Calculated properties

NiCdF6 (space group R-3), Ag substituting for Cd, 1 in 4 / r2SCAN (remark: doubtful: two programs disagree under PBEsol) / reflectivity R(λ = 589 nm): 17.42 % / index of refraction at 589 nm: 2.099
Ta2Nb2MoP5 (space group #187) / r2SCAN / D(E) averaged from about 0.4 eV below to about 0.4 eV above E_F: 0.288 states/eV per atom
Cu8In (space group I4/mmm), (110) surface, 11.0 Å film / PBEsol / work function: 4.57 eV
Ru5Ir6Co (space group #71) / r2SCAN / average volume per atom: 13.7 Å³/atom
Ti4ZnInN2 (space group #187), neutral In-site vacancy, 32-atom simulation cell / r2SCAN+D3(BJ) / D(E) averaged from about 0.4 eV below to about 0.4 eV above E_F: 0.542 states/eV per atom
CdHg2Zn2Se5 (space group I-4m2), (100) surface, 4.2 Å film / r2SCAN / electron affinity χ: 3.84 eV
ZrTi3Co4Ni4Zn4 (space group I222) / BEEF-vdW (remark: doubtful: it includes the strain energy of another functional's geometry) / mixing energy relative to TiCoNiZn and ZrCoNiZn in the I-4m2 structure: 6.879 meV per atom
(100) GaAl2BN4 surface (space group #82), 10.6 Å thick film / WC (remark: doubtful: it includes the strain energy of another functional's geometry) / surface energy γ: 4.68 J/m2
(10-10) Zr3PtPd2Al3 surface (space group #189), 17.9 Å thick film / r2SCAN / calculated energy band gap: 0.00 eV
(0001) MgNi3 surface (space group #194), 4.1 Å thick film / r2SCAN / surface energy γ: 1.63 J/m2
Al2CoCu2 (space group Fmmm) / r2SCAN / mass density: 6.671 g/cc / ⟨d_NN⟩: 2.479 angstrom / mean nearest-neighbour (NN) distance of aluminum for a coordination number of 14: 2.656 angstrom
Ti4Fe (space group I4/m) / LDA / D(E) averaged from about 0.2 eV below to about 0.2 eV above E_F: 1.344 states/eV per atom
LaY2In9 (space group #123), Ta-on-Y substitution, 1 out of 4 / SCAN+rVV10 / D(E) averaged from about 0.4 eV below to about 0.4 eV above E_F: 0.428 states/eV per atom
FeCo2Ni5 (space group #65) / PBEsol / mixing energy relative to Co3Ni5 and Fe3Ni5 in the Cmmm structure: 5.329 meV per atom / Poisson's ratio (Hill): 0.292 / v_L (polycrystal): 6.404 km s⁻¹ / speed of sound (shear waves, polycrystal): 3.469 km s⁻¹ / Debye temperature Θ_D from the average sound velocity: 526.5 K
Sc6RuGe2 (space group #189) / N12 (remark: doubtful: it includes the strain energy of another functional's geometry) / heat of formation: -0.60 eV/atom
Mg4PdZn2 (space group R-3m), Pb substituting for Mg (7-fold site), 1 in 16 / r2SCAN+rVV10 / D(E) averaged from about 0.4 eV below to about 0.4 eV above E_F: 0.314 states/eV per atom
(10-10) TiIr3 surface (space group #194), 9.5 Å thick film / PBEsol (remark: doubtful) / D(E) averaged from about 0.2 eV below to about 0.2 eV above E_F: 0.932 states/eV per atom
Bi2PoSe2 (space group #160) / TASK / orientationally averaged effective hole mass (harmonic average): 0.214 m_0
VCuAl, (001) film, thickness ≈ 8 Å, Au substituted for the outermost Cu / rev-vdW-DF2+SOC / D(E) averaged from about 0.2 eV below to about 0.2 eV above E_F: 0.700 states/eV per atom
(100) hafnia surface (space group #31), 6.8 Å thick film / MS1 / IP: 5.84 eV
CsHO (space group #62) / HISS / calculated energy band gap: 6.08 eV
CdHg2Se2Te (space group Cmc21), (110) surface, 19.8 Å film / PBEsol+D3(BJ) (remark: doubtful: it includes the strain energy of another functional's geometry) / surface energy γ: 0.41 J/m2
Sr3InO (space group #221), neutral Sr-site vacancy, 40-atom host supercell, chemical potentials taken from the elemental phases / r2SCAN+D4 (remark: doubtful) / E_form: 1.92 eV
ordered Cd0.5Zn0.5Se0.25Te0.75 (space group #6), neutral Cd-site vacancy (next to 2 Se and 2 Te), 32-atom simulation cell / BEEF-vdW / calculated largest spacing between adjacent energy levels near the Fermi level: 0.996 eV / calculated HOMO-LUMO energy gap ΔE_HL: 0.000 eV